{"compound": "triclinic Cu3Ag2Cl8", "space_group": "P-1, #2", "method": "DFT (r2SCAN)", "density of states effective mass for electrons [m_e]": 14, "electron effective density of states (Nc) at 300 K [cm⁻³]": 1.3e+21, "E(next same-spin CB) − E(lowest CB) [eV]": 0.01, "mh* [m_e]": 2.1, "density-of-states mass md* for holes [m_e]": 4.1, "VB effective density of states at 300 K [cm⁻³]": 2.1e+20}
{"compound": "monoclinic HfAg2NaF8", "space_group": "P2/m, #10", "method": "r2SCAN+rVV10", "density of states effective mass for electrons [m_e]": 28, "electron effective density of states (Nc) at 300 K [cm⁻³]": 3.7e+21, "E(next same-spin CB) − E(lowest CB) [eV]": 2.94, "mh* [m_e]": 43, "density-of-states mass md* for holes [m_e]": 23, "VB effective density of states at 300 K [cm⁻³]": 2.7e+21}
{"compound": "orthorhombic Ga2Y4O9", "space_group": "Pbcn, #60", "method": "DFT (r2SCAN)", "density of states effective mass for electrons [m_e]": 0.41, "electron effective density of states (Nc) at 300 K [cm⁻³]": 6.5e+18, "CB1–CB2 separation [eV]": 1.01, "mh* [m_e]": 2.9, "density-of-states mass md* for holes [m_e]": 6.8, "VB effective density of states at 300 K [cm⁻³]": 4.4e+20}
{"compound": "Rb2TbHoTe4", "space_group": "P2/m", "method": "r2SCAN+rVV10", "density of states effective mass for electrons [m_e]": 1.2, "electron effective density of states (Nc) at 300 K [cm⁻³]": 3.2e+19, "CB1–CB2 separation [eV]": 0.01, "mh* [m_e]": 0.52, "density-of-states mass md* for holes [m_e]": 1.0, "VB effective density of states at 300 K [cm⁻³]": 2.7e+19}
{"compound": "hexagonal Ga2AuCuO4", "space_group": "P-6m2, #187", "method": "DFT (r2SCAN)", "density of states effective mass for electrons [m_e]": 0.47, "electron effective density of states (Nc) at 300 K [cm⁻³]": 8.2e+18, "CB1–CB2 separation [eV]": 1.37, "mh* [m_e]": 0.73, "density-of-states mass md* for holes [m_e]": 4.6, "VB effective density of states at 300 K [cm⁻³]": 2.5e+20}
{"compound": "rhombohedral Li2CsSbI6", "space_group": "R-3, #148", "method": "r2SCAN+rVV10", "density of states effective mass for electrons [m_e]": 6.9, "electron effective density of states (Nc) at 300 K [cm⁻³]": 4.5e+20, "CB1–CB2 separation [eV]": 0.00, "mh* [m_e]": 2.2, "density-of-states mass md* for holes [m_e]": 8.5, "VB effective density of states at 300 K [cm⁻³]": 6.2e+20}
{"compound": "monoclinic Na3SrCO7P", "space_group": "P21, #4", "method": "DFT (r2SCAN)", "density of states effective mass for electrons [m_e]": 0.57, "electron effective density of states (Nc) at 300 K [cm⁻³]": 1.1e+19, "CB1–CB2 separation [eV]": 1.11, "mh* [m_e]": 5.5, "density-of-states mass md* for holes [m_e]": 8.3, "VB effective density of states at 300 K [cm⁻³]": 6e+20}
{"compound": "monoclinic TaAg3Ca2O6", "space_group": "C2/m, #12", "method": "DFT (r2SCAN)", "density of states effective mass for electrons [m_e]": 0.67, "electron effective density of states (Nc) at 300 K [cm⁻³]": 1.4e+19, "CB1–CB2 separation [eV]": 2.06, "mh* [m_e]": 2.6, "density-of-states mass md* for holes [m_e]": 9.9, "VB effective density of states at 300 K [cm⁻³]": 7.8e+20}
{"compound": "orthorhombic MgNa2Po2", "space_group": "Ibam, #72", "method": "r2SCAN+rVV10", "density of states effective mass for electrons [m_e]": 0.14, "electron effective density of states (Nc) at 300 K [cm⁻³]": 1.3e+18, "CB1–CB2 separation [eV]": 0.77, "mh* [m_e]": 0.86, "density-of-states mass md* for holes [m_e]": 2.5, "VB effective density of states at 300 K [cm⁻³]": 1e+20}
{"compound": "rhombohedral PuAc3K4O8", "space_group": "R-3m, #166", "method": "DFT (r2SCAN)", "density of states effective mass for electrons [m_e]": 2.4, "electron effective density of states (Nc) at 300 K [cm⁻³]": 9.4e+19, "E(next same-spin CB) − E(lowest CB) [eV]": 0.15, "energy offset to the CBM of the other spin channel [eV]": 0.10, "density-of-states mass md* for holes [m_e]": 11, "VB effective density of states at 300 K [cm⁻³]": 9.2e+20}
{"compound": "tetragonal EuIF", "space_group": "P4/nmm, #129", "method": "r2SCAN+rVV10", "density of states effective mass for electrons [m_e]": 0.67, "electron effective density of states (Nc) at 300 K [cm⁻³]": 1.4e+19, "E(next same-spin CB) − E(lowest CB) [eV]": 0.00, "energy offset to the CBM of the other spin channel [eV]": 0.35, "density-of-states mass md* for holes [m_e]": 48, "VB effective density of states at 300 K [cm⁻³]": 8.4e+21}
{"compound": "wurtzite BeSe", "space_group": "P63mc", "method": "DFT (r2SCAN)", "density of states effective mass for electrons [m_e]": 0.69, "electron effective density of states (Nc) at 300 K [cm⁻³]": 1.5e+19, "CB1–CB2 separation [eV]": 3.83, "mh* [m_e]": 0.81, "density-of-states mass md* for holes [m_e]": 1.3, "VB effective density of states at 300 K [cm⁻³]": 3.8e+19}
{"compound": "orthorhombic CrSbSe3", "space_group": "Pnma, #62", "method": "r2SCAN+rVV10", "density of states effective mass for electrons [m_e]": 1.5, "electron effective density of states (Nc) at 300 K [cm⁻³]": 4.6e+19, "E(next same-spin CB) − E(lowest CB) [eV]": 0.00, "energy offset to the CBM of the other spin channel [eV]": 0.30, "mh* [m_e]": 0.77, "density-of-states mass md* for holes [m_e]": 0.50}
{"compound": "triclinic C9H11NOS", "space_group": "P-1, #2", "method": "r2SCAN+rVV10", "density of states effective mass for electrons [m_e]": 8.9, "electron effective density of states (Nc) at 300 K [cm⁻³]": 6.7e+20, "CB1–CB2 separation [eV]": 0.07, "mh* [m_e]": 6.7, "density-of-states mass md* for holes [m_e]": 5.0, "VB effective density of states at 300 K [cm⁻³]": 2.8e+20}
{"compound": "La6CrGe2S14", "space_group": "P1", "method": "DFT (r2SCAN)", "density of states effective mass for electrons [m_e]": 3.6, "electron effective density of states (Nc) at 300 K [cm⁻³]": 1.7e+20, "E(next same-spin CB) − E(lowest CB) [eV]": 0.00, "mh* [m_e]": 35, "density-of-states mass md* for holes [m_e]": 11, "VB effective density of states at 300 K [cm⁻³]": 8.7e+20}
{"compound": "tetragonal SnK2F6", "space_group": "P42/mnm, #136", "method": "DFT (r2SCAN)", "density of states effective mass for electrons [m_e]": 0.73, "electron effective density of states (Nc) at 300 K [cm⁻³]": 1.6e+19, "CB1–CB2 separation [eV]": 0.74, "mh* [m_e]": 27, "density-of-states mass md* for holes [m_e]": 15, "VB effective density of states at 300 K [cm⁻³]": 1.5e+21}
{"compound": "tetragonal InRbBr2", "space_group": "P4/mmm, #123", "method": "r2SCAN+rVV10", "density of states effective mass for electrons [m_e]": 0.70, "electron effective density of states (Nc) at 300 K [cm⁻³]": 1.5e+19, "CB1–CB2 separation [eV]": 0.49, "mh* [m_e]": 0.34, "density-of-states mass md* for holes [m_e]": 0.51, "VB effective density of states at 300 K [cm⁻³]": 9.2e+18}
{"compound": "rhombohedral NiMn5P6O24", "space_group": "R3, #146", "method": "r2SCAN+U", "density of states effective mass for electrons [m_e]": 3.1, "electron effective density of states (Nc) at 300 K [cm⁻³]": 1.3e+20, "E(next same-spin CB) − E(lowest CB) [eV]": 0.00, "energy offset to the CBM of the other spin channel [eV]": 1.01, "mh* [m_e]": 9.1, "density-of-states mass md* for holes [m_e]": 7.4}
{"compound": "monoclinic CrCuKCl6", "space_group": "C2, #5", "method": "r2SCAN+U+rVV10", "density of states effective mass for electrons [m_e]": 17, "electron effective density of states (Nc) at 300 K [cm⁻³]": 1.8e+21, "E(next same-spin CB) − E(lowest CB) [eV]": 1.34, "density-of-states mass md* for holes [m_e]": 18, "VB effective density of states at 300 K [cm⁻³]": 2e+21, "energy offset ΔE to the next same-spin valence band [eV]": 0.36}
{"compound": "Na2CaGe", "space_group": "Pmmn", "method": "DFT (r2SCAN)", "density of states effective mass for electrons [m_e]": 0.20, "electron effective density of states (Nc) at 300 K [cm⁻³]": 2.3e+18, "CB1–CB2 separation [eV]": 0.33, "mh* [m_e]": 0.79, "density-of-states mass md* for holes [m_e]": 1.3, "VB effective density of states at 300 K [cm⁻³]": 3.9e+19}
{"compound": "Li4PbPdO6", "space_group": "C2", "method": "DFT (r2SCAN)", "density of states effective mass for electrons [m_e]": 2.6, "electron effective density of states (Nc) at 300 K [cm⁻³]": 1.1e+20, "CB1–CB2 separation [eV]": 0.31, "mh* [m_e]": 2.8, "density-of-states mass md* for holes [m_e]": 6.9, "VB effective density of states at 300 K [cm⁻³]": 4.5e+20}
{"compound": "orthorhombic Cr2Ga2Bi2O9", "space_group": "Pbam, #55", "method": "r2SCAN+U", "density of states effective mass for electrons [m_e]": 0.69, "electron effective density of states (Nc) at 300 K [cm⁻³]": 1.4e+19, "E(next same-spin CB) − E(lowest CB) [eV]": 0.51, "mh* [m_e]": 3.5, "density-of-states mass md* for holes [m_e]": 5.9, "VB effective density of states at 300 K [cm⁻³]": 3.6e+20}
{"compound": "monoclinic CaBa2Sb2", "space_group": "P21/c, #14", "method": "r2SCAN+rVV10", "density of states effective mass for electrons [m_e]": 1.7, "electron effective density of states (Nc) at 300 K [cm⁻³]": 5.7e+19, "CB1–CB2 separation [eV]": 0.00, "mh* [m_e]": 2.7, "density-of-states mass md* for holes [m_e]": 5.7, "VB effective density of states at 300 K [cm⁻³]": 3.4e+20}
{"compound": "monoclinic Ho2SmRb3Te6", "space_group": "C2/m, #12", "method": "r2SCAN+rVV10", "density of states effective mass for electrons [m_e]": 1.3, "electron effective density of states (Nc) at 300 K [cm⁻³]": 3.8e+19, "CB1–CB2 separation [eV]": 0.20, "mh* [m_e]": 0.52, "density-of-states mass md* for holes [m_e]": 1.0, "VB effective density of states at 300 K [cm⁻³]": 2.7e+19}
{"compound": "triclinic PdMn2CsBr8", "space_group": "P-1, #2", "method": "r2SCAN+U+rVV10", "density of states effective mass for electrons [m_e]": 3.9, "electron effective density of states (Nc) at 300 K [cm⁻³]": 1.9e+20, "E(next same-spin CB) − E(lowest CB) [eV]": 0.22, "mh* [m_e]": 9.7, "density-of-states mass md* for holes [m_e]": 9.4, "VB effective density of states at 300 K [cm⁻³]": 7.2e+20}
{"compound": "orthorhombic ZnRb2Cl4", "space_group": "Pnma, #62", "method": "r2SCAN+rVV10", "density of states effective mass for electrons [m_e]": 0.43, "electron effective density of states (Nc) at 300 K [cm⁻³]": 7.2e+18, "CB1–CB2 separation [eV]": 0.81, "mh* [m_e]": 1.6, "density-of-states mass md* for holes [m_e]": 3.2, "VB effective density of states at 300 K [cm⁻³]": 1.4e+20}
{"compound": "orthorhombic AgKCs2O2", "space_group": "Pnnm, #58", "method": "r2SCAN+rVV10", "density of states effective mass for electrons [m_e]": 0.68, "electron effective density of states (Nc) at 300 K [cm⁻³]": 1.4e+19, "CB1–CB2 separation [eV]": 0.18, "mh* [m_e]": 5.1, "density-of-states mass md* for holes [m_e]": 6.4, "VB effective density of states at 300 K [cm⁻³]": 4e+20}
{"compound": "trigonal PdF2", "space_group": "P3121, #152", "method": "DFT (r2SCAN)", "density of states effective mass for electrons [m_e]": 6.9, "electron effective density of states (Nc) at 300 K [cm⁻³]": 4.5e+20, "CB1–CB2 separation [eV]": 0.74, "mh* [m_e]": 4.9, "density-of-states mass md* for holes [m_e]": 9.6, "VB effective density of states at 300 K [cm⁻³]": 7.4e+20}
{"compound": "Rb2CaPaS4", "space_group": "P2/m", "method": "r2SCAN+rVV10", "density of states effective mass for electrons [m_e]": 2.0, "electron effective density of states (Nc) at 300 K [cm⁻³]": 6.9e+19, "E(next same-spin CB) − E(lowest CB) [eV]": 0.17, "density-of-states mass md* for holes [m_e]": 23, "VB effective density of states at 300 K [cm⁻³]": 2.8e+21, "energy offset ΔE to the next same-spin valence band [eV]": 1.98}
{"compound": "monoclinic Al2HgBr8", "space_group": "C2/m, #12", "method": "r2SCAN+rVV10", "density of states effective mass for electrons [m_e]": 1.0, "electron effective density of states (Nc) at 300 K [cm⁻³]": 2.6e+19, "CB1–CB2 separation [eV]": 2.34, "mh* [m_e]": 3.1, "density-of-states mass md* for holes [m_e]": 3.0, "VB effective density of states at 300 K [cm⁻³]": 1.3e+20}
{"compound": "layered MnLi2O3", "space_group": "C2/m, #12", "method": "r2SCAN+U", "density of states effective mass for electrons [m_e]": 12, "electron effective density of states (Nc) at 300 K [cm⁻³]": 1e+21, "E(next same-spin CB) − E(lowest CB) [eV]": 0.05, "mh* [m_e]": 15, "density-of-states mass md* for holes [m_e]": 18, "VB effective density of states at 300 K [cm⁻³]": 1.9e+21}
{"compound": "Tl2CdSe4", "space_group": "I-4", "method": "r2SCAN+rVV10", "density of states effective mass for electrons [m_e]": 0.079, "electron effective density of states (Nc) at 300 K [cm⁻³]": 5.6e+17, "CB1–CB2 separation [eV]": 1.36, "mh* [m_e]": 0.60, "density-of-states mass md* for holes [m_e]": 1.3, "VB effective density of states at 300 K [cm⁻³]": 3.7e+19}